Simulation summary

* Cs1 O8 Pm1 S2 (space group #147): r²SCAN electron DOS mass m$_{de}$ 3.0 m_0, conduction band effective density of states N$_c$ at 300 K 1.3e+20 per cm³, spacing of the two lowest CBs 0.16 eV, hole effective mass 8.5 m_0, m$_h$* (DOS) 15 m_0, hole effective density of states (Nv) at 300 K 1.4e+21 per cm³
* C$_{13}$H$_{11}$N$_3$O$_7$ (space group #4): r2SCAN+rVV10 electron DOS mass m$_{de}$ 8.0 m_0, conduction band effective density of states N$_c$ at 300 K 5.7e+20 per cm³, spacing of the two lowest CBs 0.06 eV, hole effective mass 14 m_0, m$_h$* (DOS) 8.2 m_0, hole effective density of states (Nv) at 300 K 5.9e+20 per cm³
* Ce2OCl3 (space group C2/m): r2SCAN+U electron DOS mass m$_{de}$ 37 m_0, conduction band effective density of states N$_c$ at 300 K 5.7e+21 per cm³, spacing of the two lowest conduction bands in the spin channel of the CBM 0.01 eV, hole effective mass 24 m_0, m$_h$* (DOS) 15 m_0, hole effective density of states (Nv) at 300 K 1.4e+21 per cm³
* C10H10N4NiS4 (space group C2/c): r2SCAN+rVV10 electron DOS mass m$_{de}$ 27 m_0, conduction band effective density of states N$_c$ at 300 K 3.5e+21 per cm³, spacing of the two lowest CBs 0.00 eV, hole effective mass 7.0 m_0, m$_h$* (DOS) 5.6 m_0, hole effective density of states (Nv) at 300 K 3.3e+20 per cm³
* Be1 Cs3 F5 (space group #140): r²SCAN electron DOS mass m$_{de}$ 0.46 m_0, conduction band effective density of states N$_c$ at 300 K 7.8e+18 per cm³, spacing of the two lowest CBs 0.85 eV, hole effective mass 2.7 m_0, m$_h$* (DOS) 17 m_0, hole effective density of states (Nv) at 300 K 1.7e+21 per cm³
* Nd2 S2 Te1 (space group #164): r2SCAN+rVV10 electron DOS mass m$_{de}$ 0.89 m_0, conduction band effective density of states N$_c$ at 300 K 2.1e+19 per cm³, spacing of the two lowest CBs 1.28 eV, hole effective mass 0.57 m_0, m$_h$* (DOS) 0.53 m_0, hole effective density of states (Nv) at 300 K 9.6e+18 per cm³
* Cl8 Cs3 Pb1 Tl3 (space group #166): r2SCAN+rVV10 electron DOS mass m$_{de}$ 0.60 m_0, conduction band effective density of states N$_c$ at 300 K 1.2e+19 per cm³, spacing of the two lowest CBs 0.58 eV, hole effective mass 6.3 m_0, m$_h$* (DOS) 9.0 m_0, hole effective density of states (Nv) at 300 K 6.8e+20 per cm³
* Ce1 Cl4 H2 La1 (space group #187): r2SCAN+rVV10 electron DOS mass m$_{de}$ 23 m_0, conduction band effective density of states N$_c$ at 300 K 2.8e+21 per cm³, spacing of the two lowest conduction bands in the spin channel of the CBM 0.00 eV, m$_h$* (DOS) 21 m_0, hole effective density of states (Nv) at 300 K 2.4e+21 per cm³, separation of the two highest valence bands in the VBM spin channel 0.00 eV
* B1 O6 Sc3 (space group #36): r²SCAN electron DOS mass m$_{de}$ 6.1 m_0, conduction band effective density of states N$_c$ at 300 K 3.7e+20 per cm³, spacing of the two lowest CBs 0.00 eV, hole effective mass 1.8 m_0, m$_h$* (DOS) 3.7 m_0, hole effective density of states (Nv) at 300 K 1.8e+20 per cm³
* C$_{12}$H$_{16}$Cl$_2$CuN$_4$O$_2$ (space group #2): r2SCAN+rVV10 electron DOS mass m$_{de}$ 15 m_0, conduction band effective density of states N$_c$ at 300 K 1.5e+21 per cm³, spacing of the two lowest conduction bands in the spin channel of the CBM 1.03 eV, hole effective mass 16 m_0, m$_h$* (DOS) 8.4 m_0, hole effective density of states (Nv) at 300 K 6.1e+20 per cm³
* rubidium iron diphosphate (space group #14): r2SCAN+U electron DOS mass m$_{de}$ 27 m_0, conduction band effective density of states N$_c$ at 300 K 3.6e+21 per cm³, spacing of the two lowest conduction bands in the spin channel of the CBM 0.00 eV, hole effective mass 6.9 m_0, m$_h$* (DOS) 5.3 m_0, hole effective density of states (Nv) at 300 K 3.1e+20 per cm³
* Rb2Tb2ZrS6 (space group C2/m): r2SCAN+rVV10 electron DOS mass m$_{de}$ 1.1 m_0, conduction band effective density of states N$_c$ at 300 K 2.8e+19 per cm³, spacing of the two lowest CBs 0.31 eV, hole effective mass 0.85 m_0, m$_h$* (DOS) 1.9 m_0, hole effective density of states (Nv) at 300 K 6.4e+19 per cm³
* FrBe2(BO3)F2 (space group R32): r²SCAN electron DOS mass m$_{de}$ 0.45 m_0, conduction band effective density of states N$_c$ at 300 K 7.7e+18 per cm³, spacing of the two lowest CBs 2.06 eV, hole effective mass 3.7 m_0, m$_h$* (DOS) 6.7 m_0, hole effective density of states (Nv) at 300 K 4.4e+20 per cm³
* C$_{20}$H$_{28}$N$_4$NiO$_{14}$ (space group #2): r2SCAN+rVV10 electron DOS mass m$_{de}$ 7.2 m_0, conduction band effective density of states N$_c$ at 300 K 4.8e+20 per cm³, spacing of the two lowest conduction bands in the spin channel of the CBM 0.37 eV, energy separation to the opposite-spin conduction band minimum 0.03 eV, hole effective mass 4.0 m_0, m$_h$* (DOS) 7.7 m_0
* F1 Na2 O2 Ti1 (space group #12): r2SCAN+U electron DOS mass m$_{de}$ 3.4 m_0, conduction band effective density of states N$_c$ at 300 K 1.6e+20 per cm³, spacing of the two lowest conduction bands in the spin channel of the CBM 0.10 eV, hole effective mass 9.0 m_0, m$_h$* (DOS) 12 m_0, hole effective density of states (Nv) at 300 K 1e+21 per cm³
* Co3 Cs2 N24 (space group #14): r²SCAN electron DOS mass m$_{de}$ 21 m_0, conduction band effective density of states N$_c$ at 300 K 2.4e+21 per cm³, spacing of the two lowest conduction bands in the spin channel of the CBM 0.02 eV, hole effective mass 46 m_0, m$_h$* (DOS) 11 m_0, hole effective density of states (Nv) at 300 K 8.7e+20 per cm³